Simulation summary

formula & space group & system & measured & functional & remark & formation energy per atom [eV atom⁻¹] \\
\hline
CrCoCuIn & P4/nmm & SL with (m, n) = (1, 1) & - & PBEsol & - & 0.22 \\
AgGa2S3Br & Cm & - & - & HSE06 & - & -0.73 \\
Ta$_{5}$VPd$_{2}$ & P$\bar{4}$m2 & - & - & PET-OMat-S (machine-learned potential) & - & -0.11 \\
L12 NbCo$_{3}$ & Pm$\bar{3}$m & - & NbCo3 (phase not stated): formation enthalpy -14.1 kcal/mol (298 K) & RPA@r2SCAN & - & -0.07 \\
Ti$_{2}$GaZn$_{3}$ & R$\bar{3}$m & - & - & PBEsol & - & -0.28 \\
beta-MoGe2 & I4/mmm & - & - & r²SCAN & - & -0.10 \\
SrAuSn$_{2}$ & Cmcm & - & - & PBEsol & - & -0.60 \\
In$_{2}$S & R$\bar{3}$m & - & - & PBEsol & - & -0.31 \\
UCo$_{2}$Pt$_{2}$Sn & P$\bar{4}$m2 & SL with (m, n) = (2, 2) & - & PET-OMat-S (machine-learned potential) & - & -0.32 \\
AgIn$_{3}$SbAsSe$_{2}$ & Pmm2 & SL with (m, n) = (1, 1) & - & r²SCAN & - & -0.40 \\
AgGaS$_{2}$ & P$\bar{4}$m2 & - & AgGaS2 (I-42d): formation enthalpy -0.7846 eV/atom (298 K, EMF) & optPBE-vdW & - & -0.58 \\
HfZrCdC & Amm2 & SL with (m, n) = (1, 1) & - & PBEsol & - & -0.65 \\
VCrB$_{2}$ & C2/m & SL with (m, n) = (4, 4) & - & BEEF-vdW & doubtful: it includes the strain energy of another functional's geometry & -0.68 \\
ZrIr2Cu & P4/mmm & - & - & r²SCAN & - & -0.61 \\
PdCd$_{2}$Cu$_{2}$Au$_{2}$ & Pm & SL with (m, n) = (2, 2) & - & r²SCAN & - & -0.09 \\
Pt$_{2}$AgIn & P4/mmm & - & - & SCAN & doubtful: it includes the strain energy of another functional's geometry & -0.27 \\